DFT results

compound & symmetry & system & theory & remark & spin density integrated over the atom's Voronoi cell [electrons] \\
\hline
monoclinic HfO$_{2}$ & - & Ta-Sn pair (Ta$_{\mathrm{Hf}}$–Sn$_{\mathrm{Hf}}$), charge 0, spin 1/2, about C1 symmetry, nucleus: Ta with 7 O at 1.92 to 2.21 Å, part of the defect, 3.45 Å from the atom with the most spin & r2SCAN on HSE06 geometries & this charge is never the stable one & 0.110 \\
4H-SiC & P6$_{3}$mc & Cl-C pair (Cl$_{\mathrm{C}}$–C$_{\mathrm{Si}}$), 4H polytype, charge 0, spin 1/2, on the hexagonal site of C and the quasi-cubic site of Si, about Cs symmetry, nucleus: C with 4 Si at 1.83 to 1.91 Å, 1.83 Å from the atom with the most spin, mean of 2 alike & r2SCAN on HSE06 geometries & - & 0.030 \\